Ti grain-boundary diffusion in the (101̄2)[12̄10] symmetric tilt GB of HCP Ru | RPBE (remark: the same calculation in r2SCAN missed its lab check) | solute segregation energy from the preferred site in bulk ruthenium (negative for binding) -0.37 eV
hydroxylated bixbyite Y2O3(111), with 3.1 bridging OH per nm², surface Y atom (bonded to 6 O, and to O of the adsorbate; 1.2 Å below the adsorbate-free surface's top heavy atom) beside reacted MoO2Cl2 (split into ClMoO2 (on O and Y) and Cl (on Y)), coverage 0.52 per nm² | HSE06 ΔSCF on r2SCAN+rVV10 geometries (remark: its lab check passed, but had no case like this; its calibration, in a metal, may not carry over; other products may be lower; less sure for a transition metal in a compound) | Y 3d5/2 BE (vs. E_vac of the adsorbate-free surface, one-point calibration to experiment) 160.44 eV
orthorhombic Pca2_1 Hf₀.₅Zr₀.₅O₂ doped with Si on 6.25% of the cation sites, with uncompensated vacancies on 1.56% of the O sites, fully relaxed, one Hf₁₅Zr₁₅Si₂O₆₃ SQS, uniform shift-across (SA) switching path through Pbcm, O passing through the cation planes | LDA (remark: not checked against measurements) | barrier height for polarization switching 182.2 meV per formula unit | ΔE between final and initial polarization states, E_final − E_initial, with dopants kept on their original sites 9.8 meV per formula unit | switched charge density along c divided by two (P_s) 82.9 μC/cm²
diffusion of the pair of substitutional S and a vacancy on Si sites along the coincidence interface of Si-terminated CoSi2(111) with Si-terminated 3C-SiC(111), surface cell ratio 9:13, misorientation 13.9°, ε1 = 1.5% and ε2 = 1.5% in SiC | r²SCAN (remark: this method missed its lab check; an idealized interface) | migration energy barrier in the [1̄01] direction 2.70 eV | migration energy barrier in the [12̄1] direction 2.70 eV | excess migration barrier over bulk for the easiest direction 0.62 eV | migration barrier in the easiest direction minus the bulk's, plus the segregation energy -1.02 eV
clean β-Si₃N₄(0001) slab, Ru atom (bonded to 7 C, and to N and Si of the surface) of intact adsorbed RuCp2, coverage 0.67 × 10¹⁴ cm⁻² | r2SCAN ΔSCF on r2SCAN+rVV10 geometries (remark: not checked against measurements; the surface is metastable, as it has a lower form; partly dissociated, with a bond stretched by over 18%; less sure for a transition metal in a compound) | initial-state part of the Ru 3d5/2 shift (relative to Ru bonded to 10 C in gaseous RuCp2) 2.45 eV
Ag (Fm-3m), Ni migration by the vacancy mechanism, on Ag's site, paired with a vacancy of Ag | PBEsol on r2SCAN geometries (remark: the same calculation in r2SCAN missed its lab check on differences between solutes) | intrinsic diffusion activation energy (equilibrium vacancies) 2.00 eV | activation energy for diffusion with a frozen-in vacancy concentration 1.01 eV
monoclinic ZrO₂ (P2₁/c), substitutional Ga on the Zr site complexed with substitutional Ge on the Zr site, most stable geometry for each charge state | r²SCAN (remark: not checked against measurements) | V_rel (q = -1, E_F = VBM) -2.6 Å³ | trace of the relaxation volume tensor for q = -1, E_F at the CBM -2.7 Å³ | slope of defect formation energy vs. (001) biaxial tensile strain, charge state -1, Fermi level at VBM 251 meV/% | formation energy change per unit tensile strain under [100] uniaxial stress, q = -1, E_F at the valence band maximum -2 meV/%
clean Cu(111) surface, C atom (in C4H10AlO; bonded to 3 H and Al) of the adsorbed product of the step AlMe2(OiPr) → AlMe(OiPr)* + Me*, coverage 1.14 × 10¹⁴ cm⁻² | r2SCAN ΔSCF on r2SCAN+rVV10 geometries (remark: not checked against measurements; the product may have lower forms) | initial-state part of the C 1s shift (relative to C bonded to 3 H and Al in gaseous AlMe2(OiPr), after adding the adsorbate-free surface's work function) 0.86 eV
zinc-blende AlAs (F-43m), Ti on Al's site, in its lowest form at each charge | HSE06 (remark: not checked against measurements) | V_rel (q = -1, E_F = VBM) 9.4 Å³ | trace of the relaxation volume tensor for q = -1, E_F at the CBM 12.8 Å³ | slope of defect formation energy vs. (001) biaxial tensile strain, charge state -1, Fermi level at VBM -46 meV/% | formation energy change per unit tensile strain under [110] uniaxial stress, q = -1, E_F at the valence band maximum -23 meV/%
Me-amd* → CH₃NC(CH₃)NCH₂* + H* on the (0001) facet of cobalt, Me-amd: N,N'-dimethylacetamidinate | harmonic transition-state theory on rev-vdW-DF2 (remark: this method missed its lab check on barriers) | log10(k_f/s⁻¹) at 200 °C 8.0 | log10(k_f/s⁻¹) at 300 °C 8.9 | log10(k_f/s⁻¹) at 400 °C 9.5 | log10 of the reverse rate coefficient in s⁻¹ per surface site at 300 °C, for unit coverages of the reacting species 7.0
dissociative electron attachment to gas-phase ReCl₅ yielding Cl⁻ and ReCl₄ | CCSD(T)//ωB97X-D3(BJ) (remark: not checked against measurements) | thermodynamic threshold (T = 0 K) -0.91 eV
hexagonal GaN, substitutional Au on the Ga site, charge +1, spin 3/2, about C3v symmetry, nucleus: Ga with 4 N at 1.94 to 1.96 Å, 3.23 Å from the atom with the most spin, mean of 3 alike | r2SCAN on HSE06 geometries (remark: the isotropic part lacks core polarization; in a test radical the isotropic part was over 25% off the all-electron value) | ⁶⁹Ga isotropic hyperfine coupling -17.5 MHz | ⁶⁹Ga anisotropic hyperfine parameter b (A∥ = a + 2b) 0.88 MHz
amorphous Ga₂O₃ (a-Ga₂O₃), O atom (bonded to 3 Ga at 1.86 to 1.93 Å) (the highest in coupling of 3 such), quenched, defect-free, sample ID 5 | r2SCAN with semicore states (remark: such values missed their lab check; a learned potential made the glass) | electric quadrupole coupling constant C_Q of the O-17 nucleus 6.67 MHz
amorphous In₂O₃ (a-In₂O₃), In atom (bonded to 5 O; 3.99 Å from the defect) at interstitial H (charge +1; as a hydroxyl; nearest metals In at 2.4 Å, In at 2.7 Å, In at 2.7 Å, In at 2.8 Å and In at 2.8 Å) | HSE06 on r2SCAN geometries (remark: such values missed their lab check, which had only other elements; a learned potential made the glass) | ¹¹⁵In NMR quadrupolar coupling parameter C_Q -166 MHz
VSi₂ (P6₂22), interstitial He diffusion, ∥ [001], fastest axis | r2SCAN + harmonic transition-state theory (remark: not checked against measurements; rough, as the barrier is comparable to kT; most of the impurity would be trapped at vacancies, so a measured diffusivity would be lower; reaching this path from the most stable site may cost more) | log₁₀ D (D in m²/s) at 100 °C -7.8 | log₁₀ D (D in m²/s) at 400 °C -7.3 | log₁₀ D (D in m²/s) at 800 °C -7.0 | Arrhenius activation energy E_a of diffusion at 400 °C 0.09 eV | log₁₀ of the diffusivity prefactor in m²/s at 400 °C -6.6
otherwise clean Ge(001)-2×1, reaction Ga(C2H5)2* → GaC2H5* + H* + C2H4(g) (β-hydride elimination; the group's β H atom goes to a surface Ge atom that is three or more bonds from its site) at the two atoms of one dimer (Ge-Ga(C2H5)2 and Ge-H), 2.56 nm² cell | HSE06-D3(BJ)//r2SCAN+rVV10 (remark: not checked against measurements; the surface rearranged as it relaxed) | reaction barrier 1.06 eV | activation energy of the reverse reaction starting from the adsorbed products 0.72 eV